Computed values

Calculations on the gas-phase silylation Cu(P(CH3)3)(acac) + Si2H6 → Cu(P(CH3)3)(SiH3) + SiH3OC(CH3)(CHC(CH3)(O)) (acac: acetylacetonate) with ωB97M-V//ωB97X-D3(BJ) yield an Eckart transmission coefficient for the highest-energy transition state at 100 °C of 1, an Eckart transmission coefficient for the highest-energy transition state at 200 °C of 1, an Eckart transmission coefficient for the highest-energy transition state at 300 °C of 1 and an Eckart transmission coefficient for the highest-energy transition state at 400 °C of 1. With r²SCAN, we obtain for a Zn atom (bonded to 5 O at 1.97 to 2.23 Å) in amorphous Ga-Zn oxide (Ga:Zn = 5:1) (defect-free, quenched sample 3) (remark: such values missed their lab check; a learned potential made the glass) a ⁶⁷Zn C_Q of -11.1 MHz and an EFG asymmetry parameter η of 0.88. With transition-state theory with Eckart tunneling on PW6B95-D3(BJ)//ωB97X-D3(BJ), we obtain for the vapor-phase conversion of ReF₆ to Re(N(CH₃)₂)F₅ by protonolysis with HN(CH₃)₂ (byproduct HF) (remark: the same calculation in ωB97M-V missed its lab check on rates; strong spin-orbit coupling is left out) a log10 k_HPL at 100 °C (k in cm³/molecule/s) of -19.9, a log10 k_HPL at 200 °C (k in cm³/molecule/s) of -18.9, a log10 k_HPL at 300 °C (k in cm³/molecule/s) of -18.2 and a log10 k_HPL at 400 °C (k in cm³/molecule/s) of -17.7. Calculations on a Zn atom (in C2H5Zn; bonded to C, and to 2 O of the surface) of reacted ZnEt2 (split into C2H5Zn (on O) and C2H5 (on Al)) on pristine surface of amorphous Al₂O₃ (coverage 0.90 × 10¹⁴ cm⁻²) with PBEsol ΔSCF on r²SCAN+rVV10 geometries (remark: its lab check passed, but had no case like this; one small patch, and a learned potential made the glass; its calibration, in a metal, may not carry over; other products may be lower) yield a Zn 2p3/2 core-level binding energy (CLBE, from the surface's pre-adsorption vacuum level, aligned to one measured peak) of 1027.71 eV. With r²SCAN on HSE06 geometries, we obtain for Tc at the Si position in α-quartz SiO₂ [P3₂21, No. 154] (charge -1, spin 2, about C2 symmetry, nucleus: O with 1 Si at 1.58 Å and 1 Tc at 1.96 Å, 1.96 Å from the atom with the most spin, mean of 2 alike) (remark: in a test radical the isotropic part was over 25% off the all-electron value) a ¹⁷O A_iso of -10.8 MHz and an anisotropic ¹⁷O hyperfine coupling constant b (A∥ = a + 2b) of -2.48 MHz. With r²SCAN on r²SCAN+rVV10 geometries, we obtain for a Cl atom (bonded to Ti of the surface) of reacted SiH3Cl (split into SiH3 (on Si and Ti) and Cl (on Ti)) on clean (001) face of TiSi₂ in the C54 structure (coverage 0.64 × 10¹⁴ cm⁻²) (remark: the thin slab distorts; the surface is metastable, as it has a lower form; other products may be lower) a Bader effective charge of chlorine in the ground state of -0.64 e, a Bader charge on core-ionised Cl, counting the hole's positive charge of -0.01 e and a Bader electron gain ΔN of the adsorbate in response to core ionization (overestimates the transferred charge) of 0.45. With DD-PBE0 on r²SCAN geometries, we obtain for an Ni atom dissolved interstitially in amorphous HfSiO₄ (mean over the most stable site of each cell) (remark: not checked against measurements; a learned potential made the glass) a trap level Et − Ev (+2/+1) of 4.09 eV. Calculations on the ligand transfer F* + SiCl(CH3)3 → Cl* + SiF(CH3)3, which hands Cl to a top Zn atom (originally bonded to 5 F) on ZnF₂(110) facet (surface unit cell of 1.65 nm²) with RPBE//r²SCAN+rVV10 (remark: not checked against measurements) yield an adsorption energy before reaction (negative if bound) of 0.14 eV, a ΔEr from isolated reactants to desorbed products of -0.29 eV, an energy of the adsorbed product state with respect to the separated reactants of 0.15 eV, an E_des of the gaseous product of -0.44 eV and a ΔE (separated reactants → separated products, most stable surface structure found) of -0.43 eV. Calculations on Ge at the Zr position paired with Nb at the Zr position in monoclinic ZrO₂ (charge 0, spin 1/2, about C1 symmetry, nucleus: O with 1 Ge at 1.84 Å and 2 Zr at 2.07 to 2.17 Å, 1.84 Å from the atom with the most spin) with PBEsol on HSE06 geometries (remark: this charge is never the stable one) yield a ¹⁷O A_iso of -45.4 MHz, an anisotropic ¹⁷O hyperfine coupling constant b (A∥ = a + 2b) of -13.1 MHz, an e²qQ/h for ¹⁷O of -3.66 MHz and a site spin magnetisation (Voronoi-cell integration) of 0.081 electrons. With rev-vdW-DF2//r²SCAN+rVV10, we obtain for GaEt3 adsorbed on Ge(100)-(2×1), with one Cl on each dimer atom (coverage 0.78 per nm², reacted: split into GaC4H10Cl (with Cl from the surface, on Cl) and C2H5 (on Ge), 1 Ga-C bond opened) (remark: not checked against measurements; other products may be lower) an energy change on reactive adsorption of the gas-phase molecule (negative if exothermic) of -1.53 eV. Calculations on Sb at a substitutional site paired with a Si self-interstitial in Si-I (spin-polarized, total moment 1 μB at charge state +2 and 0 μB at charge state +1) with HISS (remark: it has rearranged away from the named sites; the pair isn't bound at some charges; such values missed their lab check) yield a photoluminescence linewidth at 0 K for recombination of a conduction-band electron with the defect in charge state +2 of 0.13 eV and an emission linewidth at 0 K for hole capture by the +1 charge state of 0.16 eV. Calculations on Ta at the Hf position paired with Zr at the Hf position in ferroelectric orthorhombic HfO₂ (charge -1, spin 1, about C1 symmetry, nucleus: Ta with 7 O at 2.12 to 2.30 Å, part of the defect and with the most spin) with HSE06 (remark: the electron may be partly the host's own) yield a site spin magnetisation (Voronoi-cell integration) of 1.306 electrons, a s contribution to the site's PAW-sphere spin magnetisation of 0.129 electrons, a local p-channel spin population (PAW-sphere projection) of 0.002 electrons, an integrated d spin density inside the atomic PAW sphere of 1.256 electrons and an atomic f spin population ρf (PAW sphere) of 0.002 electrons. With HSE06, we obtain for the polar Pca2₁ phase of Hf₀.₅Zr₀.₅O₂ doped with C on 3.12% of anion sites and compensated by vacancies on 3.12% of O sites (unstressed, disorder represented by a single Hf₁₆Zr₁₆C₂O₆₀ quasirandom cell) an orientationally averaged static dielectric constant, clamped cell of 24.0, a long-axis (a) static dielectric constant, strain-clamped of 20.7, a b-axis static k value at fixed strain of 25.2 and a clamped static relative permittivity along the polar axis c of 26.2. Calculations on an O vacancy near the o-Hf₀.₅Zr₀.₅O₂(100)/a-SiO₂ interface (5.7 Å into the a-SiO₂ from interface 1) with HISS (remark: one site in one model; a metastable level in HSE06; includes a wider rearrangement of the stack; the same calculation in HSE06 missed its lab check) yield a (+2/+1) charge transition level above the VBM of orthorhombic Hf₀.₅Zr₀.₅O₂ of 3.97 eV and a (+1/0) charge transition level above the VBM of orthorhombic Hf₀.₅Zr₀.₅O₂ of 3.64 eV. With PBEsol on HSE06 geometries, we obtain for Al at the Sn position paired with Al at the Sn position in tetragonal rutile SnO₂ (charge 0, spin 1, about C1 symmetry, nucleus: Al with 6 O at 1.84 to 2.12 Å, part of the defect, 2.12 Å from the atom with the most spin) (remark: not a gapped ground state in this method; the sign means little, as η is near 1) a ²⁷Al CQ of 3.48 MHz. Calculations on the band of the bend of SiH bonded to three Mo (the higher in wavenumber of 2 such; one mode per cell) at the reacting site after the step SiH4 → SiH3* + H* on bare Mo(110) (1.1 nm² cell) with GGA-PBEsol (remark: not checked against measurements; the product may have lower forms) yield an IR intensity per cell with the field normal to the surface of 0.0 km/mol. Calculations on Rh at the Ge position in Ge₄Se₃S [P1̄, No. 2] (chemically ordered alloy, 2i lattice site, coordination shell of 1 S and 2 Se with mean radius 2.53 Å) with HSE06 (remark: a charge may not be stable) yield a lower limit of the stable charge states of -3 e. With r²SCAN on HSE06 geometries, we obtain for Mg on Al's site next to interstitial H in wurtzite AlN [P63mc] (charge +1, spin 1/2, about Cs symmetry, nucleus: H with 1 N at 1.03 Å, part of the defect, 4.31 Å from the atom with the most spin) an A_iso(¹H) of -0.65 MHz, an electron–nuclear dipolar coupling A_dip of ¹H (A∥ = A_iso + 2A_dip) of 0.71 MHz and a site spin magnetisation (Voronoi-cell integration) of 0.000 electrons. With optB86b-vdW on r²SCAN geometries, we obtain for Pt at a substitutional site in Os [P6₃/mmc, No. 194] (remark: not checked against measurements) a solution energy of Pt relative to bulk Pt of 0.47 eV. Calculations on an H atom (neighbours In at 1.87 Å (which has 5 O), In at 1.94 Å (5 O); nearest O at 2.45 and 2.67 Å) at an O vacancy holding two H (charge +2; as one H on metal and a hydroxyl; the missing O was bonded to 4 In; nearest metals In at 1.9 Å, In at 2.0 Å, In at 2.4 Å, In at 2.6 Å and In at 3.3 Å) in amorphous indium zinc oxide with an atomic In:Zn ratio of 2:1 with HSE06 on r²SCAN geometries (remark: such values missed their lab check, which had only other elements; a learned potential made the glass; includes a lasting rearrangement of the glass) yield a ²H C_Q of 0.063 MHz and an EFG asymmetry parameter η of 0.14. Calculations on the reaction Pt(CH3)3Cp(g) + 71/4 O3(g) → Pt(s) + 8 CO2(g) + 21/4 H2(g) + 71/4 O2(g) + 7/4 H2O(g) with CCSD(T) with measured sublimation enthalpies yield a reaction enthalpy at 298 K of -66.82 eV. With ωB97M-V//r²SCAN+rVV10, we obtain for the ligand transfer F* + SiI4 → I* + SiFI3, which hands I to a top Li atom (originally bonded to 5 F) on LiF(100) (1.18 nm² cell) (remark: r2SCAN+rVV10 missed its lab check on barriers; the product has a lower form) an overall barrier height with desorption, max(Ej − Ei) for state j after state i of 1.63 eV. With DD-PBE0 on HSE06 geometries, we obtain for Be at a substitutional site paired with N at a substitutional site in cubic diamond (C) (charge +1, spin 1, about C3v symmetry, nucleus: C with 4 C at 1.49 to 1.55 Å, 1.49 Å from the atom with the most spin, mean of 3 alike) an A_iso(¹³C) of -4.58 MHz, a b(¹³C) (where A∥ = a + 2b) of 1.07 MHz and a site spin magnetisation (Voronoi-cell integration) of 0.008 electrons. Calculations on Ca at the Ga position paired with Cd at the Ga position in wurtzite GaN [P6₃mc, No. 186] (charge +1, spin 3/2, about C1 symmetry, nucleus: Ga with 4 N at 1.91 to 1.95 Å, 4.09 Å from the atom with the most spin) with DD-PBE0 on HSE06 geometries (remark: a state with opposed spins is lower; the ground state is unsure; the isotropic part lacks core polarization) yield a gallium-69 contact hyperfine constant of -31.9 MHz and a Ga-69 dipolar hyperfine constant A_dip (A∥ = A_iso + 2A_dip) of 0.52 MHz. With rev-vdW-DF2, we obtain for the band of the symmetric Si-C stretch of CH3 bonded to Si (one mode per cell) at the reacting site after the step SiMe3(NMe2) → SiMe3* + NMe2* on clean β-Ga₂O₃(010) surface (1.4 nm² supercell) (remark: such values missed their lab check in r2SCAN+rVV10; the product may have lower forms) an ω_harm of 606 cm^-1. Calculations on S at the O position in HfZrO₄ [Pc, No. 7] (O site, CN = 2 Hf + 2 Zr, ⟨d⟩ = 2.19 Å, M = 1 μB (q = +5) and 0 μB (q = +4), metastable geometry for q = +5) with HSE06 (remark: it has rearranged away from the named sites; one charge is never the lowest (negative U); an unsure charge correction; a lower structure may be missing; such values missed their lab check) yield an E_rel (q = +5, from the q = +4 geometry) of 0.88 eV, a S (q = +5, from the q = +4 geometry) of 24, an effective vibrational energy ħΩ of the charge +5 state along the +5/+4 configuration coordinate of 28 meV, an E_rel (q = +4, from the q = +5 geometry) of 1.13 eV, a S (q = +4, from the q = +5 geometry) of 31 and an effective vibrational energy ħΩ of the charge +4 state along the +5/+4 configuration coordinate of 31 meV. With ωB97M-V//ωB97X-D3(BJ), we obtain for the gas-phase dissociation Mg(NEtMe)2⁻ → Mg(NEtMe) + NEtMe⁻ (remark: not checked against measurements) a ΔE of dissociation at 0 K of 2.65 eV. Calculations on an O atom (bonded to 3 In and 1 Zn; 3.86 Å from the defect) at an O vacancy with one H 3.5 Å away (charge -1; as H on metal; the missing O was bonded to 1 In and 3 Zn; the metals nearest to the vacant site are In at 1.6 Å, Zn at 1.9 Å, Zn at 2.6 Å, Zn at 2.6 Å and Zn at 3.0 Å) in amorphous indium zinc oxide with an atomic In:Zn ratio of 1:5 with r²SCAN (remark: such values missed their lab check; a learned potential made the glass; metals trap two of the electrons, and in HSE06 such forms are almost never as stable as charge +1; includes a lasting rearrangement of the glass) yield an oxygen-17 quadrupolar coupling C_Q of 1.91 MHz and an EFG asymmetry parameter η of 0.24. Calculations on a 3-atom Zn cluster on TiN(111), with a full layer of NH in the places of the next N (lowest form found, unreacted with the surface) with r²SCAN+rVV10 (remark: this method missed its lab check; an idealized termination) yield an average adatom–adatom binding energy per atom of the cluster, isolated-adatom reference (positive = attractive) of 0.20 eV, a detachment energy of one atom to an isolated adatom of 0.46 eV, an E_form per atom (vs. bulk metal) of 1.28 eV and an average energy per atom needed to remove all atoms of the cluster from the surface to vacuum as free atoms of 0.40 eV. Calculations on Al on Si's site next to P on Si's site in HfSiO4 [I41/amd] (in its lowest form at each charge) with HSEsol (remark: not checked against measurements) yield a relaxation volume of the defect with charge 0 of 2.7 Å^3, a slope of the defect formation energy versus biaxial strain in the (001) plane (tensile positive) for charge state 0 of -31 meV/% and a formation energy change per unit tensile strain under [100] uniaxial stress, defect charge 0 of -15 meV/%. Calculations on gaseous IrOF4 (name: tetrafluorooxoiridium) with G0W0@ωB97X-D3(BJ)//ωB97X-D3(BJ) (remark: not checked against measurements) yield an EB of occupied level 13 (numbered from the HOMO, degenerate levels grouped) of 18.8 eV, an EB of occupied level 14 (numbered from the HOMO, degenerate levels grouped) of 19.2 eV, an EB of occupied level 15 (numbered from the HOMO, degenerate levels grouped) of 19.5 eV, an EB of occupied level 16 (numbered from the HOMO, degenerate levels grouped) of 19.6 eV, an EB of occupied level 17 (numbered from the HOMO, degenerate levels grouped) of 32.2 eV and an EB of occupied level 18 (numbered from the HOMO, degenerate levels grouped) of 33.1 eV. Calculations on the gas-phase ligand exchange HfI4 + Al(N(CH3)2)3 → Hf(N(CH3)2)I3 + Al(N(CH3)2)2I with ωB97X-D3(BJ) yield a molar reaction entropy ΔrS at T = 298 K and p = 1 bar of 37.9 J/(mol K) and a ΔZPE_rxn of 0.4 kJ/mol.